- Mn₂Hg₅Ga (Pbam): MS0 (remark: not the ground state) magnetic moment 0.00 μB per atom
- USbS (P4/nmm): PBEsol calculated band gap 0.00 eV
- chalcopyrite cadmium tin phosphide, (100)-plane biaxial strain: +2%, cell clamped out of plane: PBEsol calculated smallest direct gap 0.203 eV; vs experiment: unstrained CdSnP2 (chalcopyrite, I-42d): band gap 1.17 eV (298 K, direct)
- ordered PbHf₀.₅Ti₀.₅O₃ (P4/mmm): r²SCAN calculated smallest direct gap 2.020 eV